* calcium-ferrite-type CaCo2O4: r²SCAN energy of formation -1.9 eV/atom
* ZrPd3In2 (P-3m1, trigonal): r²SCAN energy of formation -0.7 eV/atom
* Nd6IrO12 (R-3): r²SCAN energy of formation -3.1 eV/atom
* Bi4Te3S3 (R3m): HSE06+D3 energy of formation -0.3 eV/atom
* aluminate sodalite Sr4Al6O12Se: r²SCAN energy of formation -3.2 eV/atom
* ZnSc2O4 spinel: r²SCAN energy of formation -3.2 eV/atom
* Sc2AsTe (R-3m, rhombohedral): r2SCAN+rVV10 energy of formation -1.5 eV/atom
* ScMnSi (P-62m, hexagonal): r2SCAN+rVV10 energy of formation -0.7 eV/atom
* LuMn4Al8 (I4/mmm, tetragonal): r²SCAN energy of formation -0.4 eV/atom
* Ca2ScNbO6 (P21/c, monoclinic): r²SCAN energy of formation -3.4 eV/atom
* Sc4PtAl (F-43m, cubic): r²SCAN energy of formation -0.7 eV/atom
* iodosyl trifluoride (P212121, orthorhombic): r2SCAN+D4 energy of formation -1.3 eV/atom
* Zr3CdO (Pm-3m, cubic): r²SCAN energy of formation -1.2 eV/atom
* ZnInAsSe (Pmn21, orthorhombic): HSE energy of formation -0.6 eV/atom
* CaLaMgTaO6 (Pc, monoclinic): r2SCANh energy of formation -3.4 eV/atom
* MgV3O7 (Pnma, orthorhombic): r2SCAN+U energy of formation -2.6 eV/atom
* Hg5Te4S (R3m, rhombohedral): HSEsol energy of formation -0.2 eV/atom
* HfNiBe4 (P-6m2, hexagonal): r²SCAN energy of formation -0.3 eV/atom
* Te2O3F2 (P-1, triclinic): r2SCAN+D4 energy of formation -1.5 eV/atom
* cobalt chromite spinel: r²SCAN energy of formation -2.1 eV/atom; vs lab value: formation enthalpy -1432.2 kJ/mol (spinel, 298 K)
* Y2HgO4 (C2/m, monoclinic): r2SCANh energy of formation -2.9 eV/atom
* Hf2N2S (Immm, orthorhombic): r2SCAN+rVV10 energy of formation -2.0 eV/atom
* AgCuZnSnTe4 (I-4, tetragonal): r²SCAN energy of formation -0.3 eV/atom
* PrAuCd (P-62m, hexagonal): r²SCAN energy of formation -0.7 eV/atom